Computed values

compound	system	method	remark	result
CHNH on the (110) surface of tungsten	-	RPBE//rev-vdW-DF2	the same calculation in rev-vdW-DF2 missed its lab check	formation energy referenced to gas-phase CH₄, NH₃ and H₂ 0.49 eV
atomic O adsorbed on Ru(0001) precovered with 2.0 CH2CHCHCH2 per nm²	1.02 nm² cell	rev-vdW-DF2	this method missed its lab check on clean surfaces	ΔE_form (ref. H₂O(g) and H₂(g)) -0.61 eV; change in adsorption energy relative to the clean surface (positive = weaker binding) 0.02 eV
SiHOH adsorbed on Si-terminated hexagonal MoSi2(10-11)	-	rev-vdW-DF2	this method missed its lab check	formation energy referenced to gas-phase H₂O, SiH₄ and H₂ -1.82 eV
Nb(CH₂)(CH₃)₂Cl₂* on Si-terminated NbSi₂(10-12)	-	RPBE//rev-vdW-DF2	the same calculation in rev-vdW-DF2 missed its lab check; a bond is so stretched that an adsorbate may be little more than its pieces; some starts fell apart, so it may be short-lived	formation energy w.r.t. Nb(s) + CH₄(g) + HCl(g) + H₂(g) 1.10 eV
Me-amd adsorbed on Al/Rh-terminated RhAl(110)	Me-amd: N,N'-dimethylacetamidinate	rev-vdW-DF2	this method missed its lab check	formation energy referenced to gas-phase CH₄, NH₃ and H₂ 3.16 eV
fluorine interstitial defect in amorphous In-Ga-Zn oxide of metal composition In:Ga:Zn = 1:1:2	fluoride site at q = -1, bond lengths F–Zn 2.01 Å and F–In 2.16 Å, E_F at the CBM, referenced to ½F₂	HSE06	a learned potential made the glass; not checked against measurements; one site in one model	formation energy in charge state -1 -3.53 eV
Ta(CO)₃* on Si-terminated TaSi₂(10-12)	-	rev-vdW-DF2	this method missed its lab check	formation energy w.r.t. Ta(s) + CH₄(g) + H₂O(g) + H₂(g) 4.11 eV
chlorine substituting for oxygen in amorphous indium gallium zinc oxide (In:Ga:Zn = 1:2:1)	site: O, original neighbors: Ga 1.95 Å, Ga 1.98 Å, Zn 2.03 Å, In 2.16 Å, Fermi level: CBM, reference states: ½Cl₂ and ½O₂	HSE06	a learned potential made the glass; not checked against measurements; one site in one model	formation energy in charge state +1 1.65 eV; formation energy in charge state -1 2.67 eV
F on O's site in amorphous In-Ga oxide (In:Ga = 3:1)	at an O site originally bonded to Ga at 2.01 Å, In at 2.07 Å, In at 2.08 Å, In at 2.28 Å, Fermi level at the conduction band minimum, against ½F2 and ½O2	HSE06 (relaxed in HSE06)	a learned potential made the glass; not checked against measurements; one site in one model	formation energy in charge state +1 -0.93 eV
SiHF₂* on Si-terminated NiSi₂(111)	-	RPBE//rev-vdW-DF2	the same calculation in rev-vdW-DF2 missed its lab check	formation energy referenced to gas-phase HF, SiH₄ and H₂ -2.42 eV
H interstitial near the amorphous HfO₂/amorphous Al₂O₃ interface	2.3 Å inside a-HfO₂ from interface 2, coordinated by 1 O (q = +1) or 2 Hf (q = -1), E_F = E_V of a-HfO₂, H₂ molecule reference	HISS	one site in one model; the H stays a proton, with its electrons on the stack's own atoms; not checked against measurements	defect formation energy in charge state 0 1.54 eV
SiClF on Si-terminated RhSi(011) (MnP prototype, axes b < a < c)	-	r2SCAN+rVV10//rev-vdW-DF2	the same calculation in rev-vdW-DF2 missed its lab check	reaction energy of formation from gaseous HF, SiH₄, HCl and H₂ -3.40 eV
CH₃CH₂C* on Al-terminated Al₃Ta(110)	-	r2SCAN+rVV10//rev-vdW-DF2	the same calculation in rev-vdW-DF2 missed its lab check	ΔE_form (ref. CH₄(g) and H₂(g)) 2.96 eV
cyclic adsorbate cyclo[CH₂CH₂CHCHCH] on a Pt(111) slab	-	RPBE//rev-vdW-DF2	the same calculation in rev-vdW-DF2 missed its lab check	ΔE_form (ref. CH₄(g) and H₂(g)) 5.32 eV
N vacancy close to the interface between SiO₂ and the underlying Si₃N₄	a-Si₃N₄, 1.8 Å from interface 1, 3-Si-bonded site, E_F at a-Si₃N₄ VBM, chemical potential from the N₂ molecule	HSE06	one site in one model; not checked against measurements	defect formation energy in charge state -1 6.70 eV
(N₂)_i in a-GaZnO (Ga:Zn = 5:1)	cavity-adjacent site, molecular η¹-N₂ when q = 0, terminal N not metal-coordinated, bound N at r(Zn–N) = 2.44 Å, E_C − E_F = 0, relative to N₂(g)	HISS	a learned potential made the glass; not checked against measurements; without dispersion; one site in one model	formation energy in charge state 0 1.83 eV
interstitial O near the interface of amorphous SiO2 on amorphous InGaZnO4	6.2 Å into the amorphous InGaZnO4 from interface 2, bonded to 1 In + 1 O + 1 Zn at charge +2, bonded to 2 Ga + 1 In + 1 Zn at charge -2, Fermi level at the VBM of amorphous InGaZnO4, against O2 molecules	HSE06	one site in one model; includes a wider rearrangement of the stack; not converged with the cell's size; its depth differs with its charge; not checked against measurements	defect formation energy in charge state -2 5.17 eV
titanium–CH₃CH(CH₃)O fragment on the Al-terminated Al₃Ti(110) surface	-	RPBE//rev-vdW-DF2	the same calculation in rev-vdW-DF2 missed its lab check	formation energy w.r.t. Ti(s) + CH₄(g) + H₂O(g) + H₂(g) 1.45 eV
CH₃CHCH on the (111) surface of copper	-	rev-vdW-DF2	this method missed its lab check	ΔE_form (ref. CH₄(g) and H₂(g)) 3.17 eV
H atom adsorbed on Ir(211) at a NH precoverage of 9.1 nm⁻²	supercell area of 1.09 nm²	optB88-vdW//rev-vdW-DF2	the same calculation in rev-vdW-DF2 missed its lab check on clean surfaces; the layer rearranges into a higher form than its reference, and a lower one may exist	formation energy E_f with respect to gaseous H₂ -0.25 eV; change in adsorption energy relative to the clean surface (positive = weaker binding) 0.46 eV
substitutional N on the O site in amorphous In-Ga-O (In:Ga = 1:2)	at an O site with original bond lengths of 1.94 and 1.97 Å (Ga–O) and 2.19 Å (In–O), E_F at the CBM, relative to ½N₂ and ½O₂	r2SCAN	a learned potential made the glass; not checked against measurements, and a related check on crystals missed; a single hole may be bound too weakly; one site in one model	formation energy in charge state 0 4.71 eV
nitrogen-on-oxygen substitutional defect in InGaZnO₄ (amorphous, 3 K/ps cooling)	O position, pre-defect bond distances (Å): 1.96 (Zn), 2.02 (Ga), 2.19 (In), 2.26 (In), E_C − E_F = 0, ref. ½N₂ and ½O₂	HISS	a learned potential made the glass; not checked against measurements, and a related check on crystals missed; a single hole may be bound too weakly; one site in one model	formation energy in charge state 0 4.99 eV
RuH2(PF3) adsorbed on Al-terminated RuAl(100) precovered with 7.4 Al per nm²	1.07 nm² cell	optB88-vdW//rev-vdW-DF2	the same calculation in rev-vdW-DF2 missed its lab check on clean surfaces	formation energy w.r.t. Ru(s) + HF(g) + PH₃(g) + H₂(g) -4.29 eV; change in adsorption energy relative to the clean surface (positive = weaker binding) -0.66 eV
Cl on O's site in amorphous In-Ga-Zn oxide (In:Ga:Zn = 2:1:2)	at an O site originally bonded to Ga at 1.80 Å, Zn at 1.96 Å, In at 2.10 Å, Fermi level at the conduction band minimum, against ½Cl2 and ½O2	HSE06	a learned potential made the glass; not checked against measurements; one site in one model	formation energy in charge state +1 2.02 eV; formation energy in charge state -1 5.91 eV
chlorine substituting for oxygen in amorphous indium gallium zinc oxide (In:Ga:Zn = 10:1:1)	O site, d(In–O) = 2.01, 2.12, 2.14 Å in the defect-free cell, E_F = E_CBM, chemical potentials from ½Cl₂ and ½O₂	DD-PBE0	a learned potential made the glass; not checked against measurements; one site in one model	formation energy in charge state +1 1.50 eV; formation energy in charge state -1 2.51 eV
substitutional N on the O site in amorphous In-Ga-O (In:Ga = 2:1)	where the host O had bonds of 1.85 Å to Ga and 2.07 and 2.11 Å to In, Fermi level at the bottom of the conduction band, with respect to 1/2 N₂ and 1/2 O₂	HSE06 (relaxed in HSE06)	a learned potential made the glass; not checked against measurements, and a related check on crystals missed; one site in one model; may include the glass's own relaxation	formation energy in charge state +1 5.96 eV; formation energy in charge state 0 4.73 eV; formation energy in charge state -1 4.14 eV
SiH₃SiH₂SiH₂* on Si-terminated PtSi(011) (setting with b < a < c)	-	RPBE//rev-vdW-DF2	the same calculation in rev-vdW-DF2 missed its lab check	ΔE_form (ref. SiH₄(g) and H₂(g)) -0.27 eV
substitutional F on the O site in amorphous Ga-Zn-O (Ga:Zn = 2:1)	O site, d(Ga–O) = 1.85, 1.90, 1.90 Å in the defect-free cell, E_F = E_CBM, chemical potentials from ½F₂ and ½O₂	DD-PBE0	a learned potential made the glass; not checked against measurements; one site in one model	formation energy in charge state +1 0.70 eV; formation energy in charge state -1 -0.20 eV
TiCpN adsorbed on N/Ti-terminated TiN(100)	-	RPBE//rev-vdW-DF2	the same calculation in rev-vdW-DF2 missed its lab check	formation energy w.r.t. Ti(s) + CH₄(g) + NH₃(g) + H₂(g) 6.00 eV
H interstitial near the amorphous HfO₂/amorphous InGa₃Zn₂O₈ interface	3.3 Å into the amorphous InGa3Zn2O8 from interface 2, bonded to 1 O at charge +1, bonded to 1 O at charge -1, Fermi level at the VBM of amorphous InGa3Zn2O8, against H2 molecules	HSE06	one site in one model; includes a wider rearrangement of the stack; the H stays a proton, with its electrons on the stack's own atoms; not converged with the cell's size; not checked against measurements	defect formation energy in charge state -1 3.94 eV
cyclic adsorbate cyclo[CCHCH(O)CHCHCH] on a Mo(110) slab	-	RPBE//rev-vdW-DF2	the same calculation in rev-vdW-DF2 missed its lab check; some starts fell apart, so it may be short-lived	formation energy referenced to gas-phase H₂O, CH₄ and H₂ 6.89 eV
near-interface V_O, SiO₂ on Si-strained Si₀.₇₅Ge₀.₂₅(001)	a-SiO₂, distance to interface 2: 5.6 Å, site coordination: 2 Si, E_F = E_VBM(Si₀.₇₅Ge₀.₂₅), reference: O₂ molecule	HISS	one site in one model; not checked against measurements	defect formation energy in charge state 0 6.13 eV